| formula | space group | case | measured | functional | remark | result |
|---|---|---|---|---|---|---|
| RuSn2 | I4/mcm | Au(Sn), 1/16 substitution | - | HSE06 | - | electronic density of states near the Fermi level (within about 0.4 eV) 0.450 states/eV per atom |
| PtSe2Br2 | - | V(Se)× in a sheet, supercell of 20 atoms | - | HISS | doubtful | ionization potential (IP) 6.93 eV |
| Ba2CuSi2O7 | C2/c | V(Ba)×, supercell of 24 atoms | - | PBEsol+DMFT | - | maximum PM-phase persistent d-shell moment 0.038 μB; maximum instantaneous local moment of a d shell 0.838 μB |
| Sr2LuWO6 | C2/m | Sr(i)×, supercell of 30 atoms | - | r²SCAN+D3(BJ) | - | electronic density of states near the Fermi level (within about 0.4 eV) 0.382 states/eV per atom |
| Sc3ZnN2 | P63/mmc | In(Zn), 1/8 substitution | - | HSE06 | - | substitution energy -0.91 eV |
| Ca2RhPt3 | R-3m | neutral C interstitial, 24-atom cell | - | rev-vdW-DF2 | - | electronic density of states near the Fermi level (within about 0.4 eV) 0.549 states/eV per atom |
| CaYO2Cl | C2/m | - | - | PBEsol | - | wavenumber of the lowest-lying optical phonon at the Brillouin zone centre (negative if imaginary) 74.05 cm^-1 |
| TaRu2 | Fd-3m | - | - | PBEsol | - | mass per unit volume 14.04 g cm⁻³; average nearest-neighbour interatomic distance 2.666 Å; lattice constant a 7.129 Å; avg. distance from Ru to its 6 NNs 2.521 Å |
| GaAl6P3As4 | C2/m | Mg substituting for Al (next to 5 As and 1 P), 1 in 18 | - | r2SCAN | doubtful: it includes the strain energy of another functional's geometry | substitution energy -0.37 eV |
| high-pressure uranium(VI) oxide | - | - | UO3 (orthorhombic): formation enthalpy = -1263.6 kJ/mol | SevenNet-l3i5 (machine-learned potential) | - | formation energy -3.00 eV/atom |
| Y4ScCu5 | P4/mmm | - | - | LDA | - | electronic density of states near the Fermi level (within about 0.2 eV) 0.639 states/eV per atom |
| Ti9Fe2Au16 | I4/mmm | two solute atoms near each other | - | OFR2 | doubtful | electronic density of states near the Fermi level (within about 0.4 eV) 0.531 states/eV per atom; spin polarization near the Fermi level -22.66 %; total magnetic moment per cell 1.059 μB; highest spin magnetic moment among all atomic sites 2.197 μB |
| VAu3 | P4/nmm | (101) surface, 9.1 Å film | - | r²SCAN-L | - | calculated electronic band gap 0.00 eV |
| chalcopyrite cadmium germanium arsenide | I-42d | - | hole mass = 0.3 m_e (chalcopyrite, 300 K) | mBJ | - | directionally averaged hole effective mass (harmonic mean) 0.112 m_e |
| stannite Cu2HgSiTe4 | - | Sb(Cu), 1/8 substitution | - | HSE06 | - | calculated E_LUMO − E_HOMO 0.000 eV |
| SrCaAg2As2 | P-3m1 | Ag(As)×, supercell of 24 atoms | - | r2SCAN | - | mean outward relaxation of the nearest neighbours around the defect 0.058 Å; maximum host-atom displacement 0.128 Å |